{"compound": "Mg2ZrTiS6", "space_group": "R3", "system": "-3% uniaxial strain along [11-20]", "method": "PET-OMAD-S (machine-learned potential)", "strain energy [meV/atom]": 4.694, "uniaxial stress (+ tensile, − compressive) [GPa]": -2.523}
{"compound": "Nb₂O₅", "space_group": "Cmmm, #65", "system": "under uniaxial strain of -2.4% in the [100] direction", "method": "WC", "strain energy [meV/atom]": 5.653, "uniaxial stress (+ tensile, − compressive) [GPa]": -5.440}
{"compound": "TaNbN2", "space_group": "P-3m1", "system": "+2.4% biaxial strain in the (0001) plane", "method": "PET-OMAD-S (machine-learned potential)", "strain energy [meV/atom]": 20.43, "mean biaxial stress (tension positive) [GPa]": 12.56}
{"compound": "AuCuSn2", "space_group": "Pnnm", "system": "+3% biaxial strain in the (100) plane, other dimensions held", "method": "PET-OMat-S (machine-learned potential)", "strain energy [meV/atom]": 19.68, "mean biaxial stress (tension positive) [GPa]": 4.446}
{"compound": "SnSi₄C₅", "space_group": "Cm, #8", "system": "under uniaxial strain of +0.5% in the [010] direction", "method": "PET-OMAD-S (machine-learned potential)", "strain energy [meV/atom]": 0.326, "uniaxial stress (+ tensile, − compressive) [GPa]": 1.825}
{"compound": "NiClI", "system": "2D sheet, biaxial strain ε∥ = +1%", "method": "SevenNet-0 (machine-learned potential)", "strain energy [meV/atom]": 1.459, "average in-plane stress σ2D (+ tensile, − compressive) [N/m]": 0.573}
{"compound": "Zr₃Se₂S₄", "space_group": "P-1, #2", "system": "(001) plane strained biaxially by +0.5%", "method": "CHGNet 0.3.0+D3(BJ) (machine-learned potential)", "strain energy [meV/atom]": 0.254, "mean biaxial stress (tension positive) [GPa]": 0.382}
{"compound": "Hg₇ZnSe₃Te₅", "space_group": "R3m, #160", "system": "(0001) plane strained biaxially by +0.75%", "method": "Stillinger-Weber (force field)", "strain energy [meV/atom]": 0.839, "mean biaxial stress (tension positive) [GPa]": 0.579}
{"compound": "WMoSe₄", "space_group": "P-3m1, #164", "system": "(0001) plane strained biaxially by +1%", "method": "GFN1-xTB (tight binding)", "strain energy [meV/atom]": 2.116, "mean biaxial stress (tension positive) [GPa]": 1.726}
{"compound": "LuSi2", "space_group": "P6/mmm", "system": "+1% biaxial strain in the (0001) plane", "method": "MACE-MPA-0 (machine-learned potential)", "strain energy [meV/atom]": 2.035, "mean biaxial stress (tension positive) [GPa]": 1.792}
{"compound": "In₄GaAs₂Sb₃", "space_group": "R3m, #160", "system": "ε_biax = +3% in the (001) plane, all other strains zero", "method": "GGA-PBE", "strain energy [meV/atom]": 15.98, "mean biaxial stress (tension positive) [GPa]": 2.480}
{"compound": "Ga₂AlP₃", "space_group": "P3m1, #156", "system": "(0001) plane strained biaxially by +2%", "method": "GGA-PBEsol", "strain energy [meV/atom]": 9.038, "mean biaxial stress (tension positive) [GPa]": 3.598}